With DFT (PBEsol), we obtain for the rubidium lanthanum osmium oxide Rb2LaOsO6 (space group Fm-3m) (remark: without LO-TO splitting) an ω_max(Γ) of 821 cm-1. With DFT (PBEsol), we obtain for intermetallic Mg5Zr4 (space group I4/mmm) (remark: without LO-TO splitting) an ω_max(Γ) of 245 cm-1. With PET-MAD-S 1.6 (machine-learned potential), we obtain for intermetallic Zr4PdAu (space group P4/mmm) (remark: without LO-TO splitting) an ω_max(Γ) of 213 cm-1. With PET-OMat-S (machine-learned potential), we obtain for intermetallic SrAu3 (space group R-3m) (remark: without LO-TO splitting) an ω_max(Γ) of 128 cm-1. Calculations on the calcium copper silicide CaCu2Si (space group R-3m) with DFT-LDA (remark: without LO-TO splitting) yield an ω_max(Γ) of 364 cm-1. With DFT (PBEsol), we obtain for intermetallic Ir5Al6 (space group Immm) (remark: without LO-TO splitting) an ω_max(Γ) of 397 cm-1. With SevenNet-0 (machine-learned potential), we obtain for Ag2GaAl4 (space group R-3m) (remark: without LO-TO splitting) an ω_max(Γ) of 332 cm-1. With MACE-MPA-0 (machine-learned potential), we obtain for ordered Rb0.5Na2.5As (space group Immm) (remark: without LO-TO splitting) an ω_max(Γ) of 242 cm-1.